compound	case	method	remark	direction-averaged hole mass m_h (harmonic mean) [m_e]
α-MoNiO₄	ε_biax = +2.4% in the (100) plane, all other strains zero	GGA-PBEsol	doubtful	4.095